Crystal & Symmetry & Theory & Atomic volume [A^3/atom] \\
\hline
VGaO$_{4}$ & #216 & PET-OMat-S+D3(BJ) (machine-learned potential) & 23 \\